{"formula": "vacuum-separated ZrO2 (111) slab containing 6 cation planes and constructed from the non-centrosymmetric orthorhombic structure (space group Pca2_1)", "case": "P along c, +P face capped with 1 OH⁻ and −P face with 1 H⁺, 1 Sr substituting Zr plus 1 O vacancy per 46 Å² cell, dopants in the top cation layer of the −P face", "xc": "r2SCAN on r2SCAN+rVV10 geometries", "remark": "not checked against measurements; includes a lasting rearrangement of the host", "E_sol (from rock-salt SrO, releasing m-ZrO2) [eV per Sr]": -1.294}